| Compound | Symmetry | Case | Functional | Remark | Result |
|---|---|---|---|---|---|
| GaAl₂ | P3̄m1, trigonal | - | DFT (PBEsol) | without LO-TO splitting | top zone-centre optical mode 277 1/cm |
| InBAlAs₃ | Cm, monoclinic | - | PET-OMat-S (machine-learned potential) | without LO-TO splitting | top zone-centre optical mode 580 1/cm |
| FePt2Pd | Pmmm | - | EAM (force field) | - | isotropic shear modulus μ (Hill approximation) 66.55 GPa; isotropic Young's modulus in the Voigt–Reuss–Hill (VRH) scheme 183.7 GPa; Poisson's ratio (Voigt–Reuss–Hill average) 0.380; longitudinal sound velocity vl (polycrystalline) 4.551 km s⁻¹; shear sound speed (polycrystalline) 2.002 km s⁻¹; θD from the mean sound velocity 280.4 K |
| ZrTi3Mo4Si8 | C2 | -2.25% uniaxial strain along [100] | DFT (PBEsol) | - | average volume per atom 14.9 Å^3/atom |
| D022 tantalum trialuminide | - | - | DFT-LDA | - | DOS near EF (about ±0.2 eV) 0.147 states/eV per atom; average vF 3.513 10⁵ m/s |
| Sr₂TiIrS₆ | I4/m, tetragonal | - | MACE-MPA-0 (machine-learned potential) | - | lowest Γ-point phonon frequency excluding acoustic modes (imaginary reported as negative) -186.8 1/cm |
| GeBi₂Se₂Te₂ | Imm2, orthorhombic | - | PET-OMat-S (machine-learned potential) | - | lowest Γ-point phonon frequency excluding acoustic modes (imaginary reported as negative) -89.49 1/cm |
| MgZnSnGeO6 | R3 | at 4 GPa | RPBE | - | electron effective mass 0.27 m_e |
| SrNi2As2 | I4/mmm | +1% biaxial strain in the (001) plane | DFT (PBEsol) | - | DOS near EF (about ±0.2 eV) 0.597 states/eV per atom |
| ordered Sn₀.₅Si₁.₅GeC | Pmm2, orthorhombic | (001) biaxial strain, ε = +0.8% | DFT (PBEsol) | doubtful | total energy per atom referenced to zero strain 0.947 meV atom⁻¹ |
| YScN₂ | P3m1, trigonal | uniaxially strained by +3% along [0001] | DFT (PBE) | - | lattice parameter along the a axis 3.318 Å; lattice constant c 16.81 Å; density ρ 5.032 g/cm3; average nearest-neighbor distance ⟨dNN⟩ 2.358 Å; d_min(N–first shell) 2.325 Å; largest N–ligand distance in the first coordination shell 2.423 Å |
| YReFe₂Si₂ | Cmmm, orthorhombic | - | SCAN | - | computed energy band gap 0.00 eV |